Calculated properties

[rev-vdW-DF2//r²SCAN+rVV10] OH-terminated amorphous SiO₂ (4.1 OH nm⁻²), reaction [C2H3O2]* + MoOCl4 → Cl* + [C2H3O2]MoOCl3 at a full inhibitor layer of acetic acid (bound by AcOH + OH* → C2H3O2* + H2O; 3.4 per nm²), 1.45 nm² supercell (remark: not checked against measurements; one patch of a glass that a learned potential made; the slab has a lower form): reaction energy to the adsorbed products, relative to the separated reactants = -0.21 eV, overall reaction energy, separated reactants to separated products = 0.13 eV
[optB88-vdW//rev-vdW-DF2] formation of Al(CH₃CH(CH₂)CH₃)* and one F adatom from Al(CH₃CH(CH₂)CH₃)F* on the Al-terminated (110) surface of γ-phase TiAl (remark: this method puts whole depositions too far uphill): energy of reaction with all species adsorbed separately = 0.32 eV
[r²SCAN+rVV10//rev-vdW-DF2] SiBr₂I_ads → SiBrI_ads + Br_ads on silicon-terminated Mo₃Si(110) (remark: not checked against measurements): energy of reaction with all species adsorbed separately = 0.05 eV
[optB88-vdW//rev-vdW-DF2] RuCl₂(CO)(ads) → RuCl₂(ads) + CO(ads) on RuAl(100) with Al termination (remark: this method puts whole depositions too far uphill): energy of reaction with all species adsorbed separately = 1.59 eV
[rev-vdW-DF2//r²SCAN+rVV10] bare W(110), reaction C5H13O2Si* + H2O → C5H14O3Si + H* at a full inhibitor layer of trimethoxy(propyl)silane (bound by Si(nPr)(OMe)3 → SiC5H13O2* + CH2O* + ½ H2; 2.0 per nm²), 1.48 nm² cell (remark: r2SCAN+rVV10 missed its lab check on layers' densities and losses; other bonds change too; the reference surface relaxed to a lower form): reaction energy to the adsorbed products, relative to the separated reactants = -0.32 eV, overall reaction energy, separated reactants to separated products = 0.16 eV, by-product desorption energy = 0.48 eV
[RPBE//rev-vdW-DF2] elementary step *N(CH₃)₂ + *NH₃ → *HN(CH₃)₂ + *NH₂ on the Mo(321) surface (remark: not checked against measurements): energy of reaction with all species adsorbed separately = -0.14 eV
[optB88-vdW//r²SCAN+rVV10] amorphous Si₃N₄ with 4.3×10¹⁴ cm⁻² NH₂ and 4.3×10¹⁴ cm⁻² NH, reaction [C5H7O2]* + Hf(NO3)4 → NO3* + [C5H7O2]Hf(NO3)3 at a full inhibitor layer of acetylacetone (enol) (bound by Hacac + NH2* → C5H7O2* + NH3; 3.4 per nm²), less one molecule per cell,, 1.16 nm² supercell (remark: not checked against measurements; its edge-sharing tetrahedra may be unusually reactive; one patch of a glass that a learned potential made; the slab has a lower form): reaction energy to the adsorbed products, relative to the separated reactants = -1.77 eV
[HSE06-D3(BJ)//r²SCAN+rVV10] hydroxylated rutile-phase SnO₂(110) bearing 4.7 terminal and 4.7 bridging OH groups per nm², reaction O-H* + GaEt3 → O-GaEt2* + C2H6 (first ligand exchange), 1.29 nm² surface cell (remark: not checked against measurements; other bonds change too; sensitive to the slab's thickness): reaction energy ΔE, separated reactants → separated products = -2.21 eV, energy change from separated reactants to products still adsorbed on the surface = -2.47 eV, product desorption energy = 0.26 eV
[r²SCAN+rVV10] bare (110) face of NiAl, reaction HfCl4 → HfCl3* + Cl* at a full inhibitor layer of aniline (bound by aniline → C6H6N* + ½ H2; 4.3 per nm²), less one molecule per cell,, 0.92 nm² supercell (remark: not checked against measurements): reaction energy to the adsorbed products, relative to the separated reactants = -0.65 eV
[RPBE//rev-vdW-DF2] decomposition of surface-bound CH₃CH to surface-bound CH₂CH and hydrogen adatom on Ir(111) (remark: not checked against measurements): energy of reaction with all species adsorbed separately = -0.17 eV
[optB88-vdW//r²SCAN+rVV10] bare (100) face of TiN, reaction SiMe2(tBu)(NMe2) → C8H20NSi* + H* (by C-H scission, with the H going to the surface's N; SiMe2(tBu)(NMe2) = (tert-butyl)(dimethylamino)dimethylsilane), 1.16 nm² supercell (remark: not checked against measurements): reaction energy to the adsorbed products, relative to the separated reactants = -0.06 eV
[rev-vdW-DF2 on r²SCAN+rVV10 geometries] amorphous MgSiO3, reaction Si-O + HF → Si-F + H-O of one molecule with one Si-O bond, at one 1.62 Å bond picked for a low product, with the attacked Si bonded to 4 O, and the leaving O to 1 Si and 2 Mg at angles of 91° and 170° to the bond (remark: the same calculation in r2SCAN+rVV10 missed its lab check on reaction energies; a learned potential made the glass; other bonds change too; the search is unsure in glasses with a metal; the molecule splits at another bond first): energy of the product minus that of the free molecule plus the empty glass = -1.20 eV
[PBE0-D3(BJ) on r²SCAN+rVV10 geometries] amorphous SiO₂ with one OH group per six Si atoms (Si₃₆O₇₅H₆ model), reaction Si-O + H2O → Si-OH + H-O of one molecule with one Si-O bond, min. found across such bonds (remark: the same calculation in r2SCAN+rVV10 missed its lab check on reaction energies; the glass is a bond-switching model): energy of the product minus that of the free molecule plus the empty glass = -0.82 eV
[RPBE//r²SCAN+rVV10] hydroxylated monoclinic ZrO₂(-111) surface with a bridging OH density of 4.5 nm⁻², reaction O-H* + SiH(NMe2)3 → O-SiH(NMe2)2* + HNMe2 (first ligand exchange), 1.33 nm² surface cell (remark: not checked against measurements): reaction energy ΔE, separated reactants → separated products = 0.38 eV, energy change from the separated reactants to the separated products, at the energetically preferred site found = -0.42 eV, energy change from separated reactants to products still adsorbed on the surface = 0.76 eV, product desorption energy = -0.38 eV
[rev-vdW-DF2//r²SCAN+rVV10] otherwise uncovered silicon (001) surface with 2×1 periodicity, reaction I* + H* → HI(g) (recombinative desorption) at the two atoms of one dimer (Si-I and Si-H), 2.36 nm² surface cell (remark: not checked against measurements): net reaction energy to the desorbed, separated products = 2.77 eV
[r²SCAN+rVV10] otherwise H-terminated GaN(0001), reaction C2H5* → H* + C2H4(g) (β-hydride elimination; the group's β H atom goes to a surface Ga atom that is two bonds from its site) at two neighbouring top atoms (Ga-C2H5 and Ga-H), θ(H) = 3/4, in-plane cell area 1.05 nm² (remark: not checked against measurements): net reaction energy to the desorbed, separated products = 1.75 eV, energy of reaction to the adsorbed products (desorption not included) = 0.93 eV, product desorption energy = 0.82 eV
[rev-vdW-DF2] the reaction cyclo[CH(SiH)CHCHCHCH]* → cyclo[CH(Si)CHCHCHCH]* + H* on Ru/Si-terminated CsCl-type RuSi(110) (remark: not checked against measurements): energy of reaction with all species adsorbed separately = 0.35 eV
[optB88-vdW//rev-vdW-DF2] *TaI₅ + *AlH₂ → *TaI₄ + *AlH₂I on Al-terminated Al₃Ta(110) (remark: this method puts whole depositions too far uphill): energy of reaction with all species adsorbed separately = -1.74 eV
[r²SCAN+rVV10] adsorbate-free Si(001)-(2×1), reaction SiH2Cl2(g) → SiHCl2* + H* (dissociative adsorption) at neighbouring atoms of two dimers in one row (bare Ge and bare Ge), 2.36 nm² surface cell (remark: not checked against measurements; a state with two lone dangling bonds may have a lower, spin-polarized form): E_rxn (product vs. separated reactants) = -1.68 eV
[rev-vdW-DF2//r²SCAN+rVV10] Ru(0001) (clean surface), reaction Ru(chd)(CO)3 → Ru(chd)(CO)2* + CO* (Ru(chd)(CO)3 = tricarbonyl(1,3-cyclohexadiene)ruthenium) at a full inhibitor layer of bis(dimethylamino)dimethylsilane (bound by SiMe2(NMe2)2 → SiC6H17N2* + ½ H2; 1.9 per nm²), less one molecule per cell,, 1.57 nm² supercell (remark: not checked against measurements): reaction energy to the adsorbed products, relative to the separated reactants = -3.40 eV
[optB88-vdW//rev-vdW-DF2] the reaction Ta(NH2)F* → TaF* + NH2* on N-terminated ε-TaN(10-11) (remark: this method puts whole depositions too far uphill): energy of reaction with all species adsorbed separately = -0.09 eV
[RPBE//rev-vdW-DF2] H transfer from adsorbed CH₂NH₂ to the Si/Ti-terminated C54-TiSi₂(131) surface (unit cell with a < b < c) to give CH₂NH* and H* (remark: not checked against measurements): energy of reaction with all species adsorbed separately = 0.06 eV
[rev-vdW-DF2 on r²SCAN+rVV10 geometries] organosilicate glass (SiCOH) with one methyl group to each Si (modelled as Si22C22O33H66), reaction Si-CH3 + HF → Si-F + CH4 of one molecule with one Si-CH3 bond, at one 1.86 Å bond picked for a low transition state, with the attacked Si bonded to 2 O and 2 C, and the leaving C to 3 H and 1 Si at angles of 110°, 111° and 112° to the bond (remark: the same calculation in r2SCAN+rVV10 missed its lab check on reaction energies; the glass is a bond-switching model): reaction energy (relative to the gas-phase molecule and pristine glass, by-product in the gas phase, negative if exothermic) = -1.55 eV
[rev-vdW-DF2] loss of one F atom from adsorbed SiH₃F to the surface, forming SiH₃* and F*, on Si-terminated MoSi₂(112) in the tetragonal phase (remark: not checked against measurements): energy of reaction with all species adsorbed separately = -1.12 eV
[r²SCAN+rVV10//rev-vdW-DF2] decomposition of surface-bound SiHCl to surface-bound SiH and chlorine adatom on Co(0001) (remark: not checked against measurements): energy of reaction with all species adsorbed separately = -0.58 eV
[rev-vdW-DF2] Al(Me-amd)I* → Al(Me-amd)* + I* on the Al/Sc-terminated Al₃Sc(111) surface, Me-amd: N,N'-dimethylacetamidinate (remark: this method puts whole depositions too far uphill): energy of reaction with all species adsorbed separately = 0.07 eV
[RPBE//rev-vdW-DF2] Al(CH₃)₂F(ads) → Al(CH₃)F(ads) + CH₃(ads) on Rh(111) (remark: this method puts whole depositions too far uphill): energy of reaction with all species adsorbed separately = -0.10 eV
[HSE06-D3(BJ)//r²SCAN+rVV10] clean Si(001)-2×1, strained by +1.5% in its plane, reaction C (second layer) + Si (top layer) → C (top layer) + Si (second layer) (direct exchange between the top two layers; the two bonded atoms swap places directly, with no adatom or vacancy to help), 2.44 nm² cell (remark: not checked against measurements; its electronic state is in doubt): energy change of the reaction = -0.74 eV
[r²SCAN+rVV10//rev-vdW-DF2] loss of a C atom from CCCC* to the Si-terminated NiSi₂(111) surface, leaving CCC* + C* (remark: not checked against measurements; the surface itself rearranges): energy of reaction with all species adsorbed separately = 1.38 eV
[RPBE//rev-vdW-DF2] the reaction Al(C2H5)3* → Al(C2H5)2* + C2H5* on Al/Ir-terminated IrAl(110) (remark: this method puts whole depositions too far uphill; a bond is so stretched that an adsorbate may be little more than its pieces): energy of reaction with all species adsorbed separately = -0.49 eV
[r²SCAN+rVV10//rev-vdW-DF2] the reaction HfCl4* → HfCl3* + Cl* on Si-terminated HfSi(210) (axes b < c < a) (remark: this method puts whole depositions too far uphill): energy of reaction with all species adsorbed separately = 0.07 eV
[rev-vdW-DF2//r²SCAN+rVV10] Pt(111) (clean surface), reaction [C2H3O2]* + MoCl5 → Cl* + [C2H3O2]MoCl4* at a full inhibitor layer of acetic acid (bound by AcOH → C2H3O2* + ½ H2; 7.2 per nm²), 1.67 nm² supercell (remark: not checked against measurements; a product has no bond to the surface, and might desorb): reaction energy to the adsorbed products, relative to the separated reactants = -1.22 eV